When Co5Cu [P-62m] (ε_[1-100] = +3.6%, uniaxial) is calculated with PBEsol, the total magnetic moment per atom is 1.38 μB/atom.
We ran PBEsol on HfZrCrN3 [P3m1] and found that its total magnetic moment per atom is 0.00 μB/atom.
We ran PBEsol on ordered MnTe0.5Se0.5 [P3m1] and found that its total magnetic moment per atom is 2.45 μB/atom.
When ordered W0.5Mo0.5Co3 [P-6m2] (under biaxial strain of +0.5% in the (0001) plane) is calculated with PBEsol, the total magnetic moment per atom is 0.19 μB/atom.
When MnZn4S5 [P6_3mc] is calculated with PBE, the total magnetic moment per atom is 0.50 μB/atom.
When ZrNbTi2O8 [C222] is calculated with r2SCAN, the total magnetic moment per atom is 0.08 μB/atom.
We ran PBEsol on SrCaMn2O5 [Pmmm] and found that its total magnetic moment per atom is 0.76 μB/atom.
When spinel CdCr2O4 [Fd-3m] is calculated with r2SCAN, the total magnetic moment per atom is 0.86 μB/atom.
When MnCo3PbGa3 [R3] (under biaxial strain of +1% in the (0001) plane) is calculated with PBEsol, the total magnetic moment per atom is 0.63 μB/atom.
We ran PBEsol on FeLiOS [P4/nmm] (remark: not the ground state) and found that its total magnetic moment per atom is 1.06 μB/atom.
We ran LDA on IrCo [P6_3/mmc] (under biaxial strain of +3.6% in the (0001) plane) (remark: not the ground state) and found that its total magnetic moment per atom is 0.80 μB/atom.
We ran optB86b-vdW on Fe4RhCo3 [P4/mmm] (pressure: 6 GPa) and found that its total magnetic moment per atom is 2.14 μB/atom.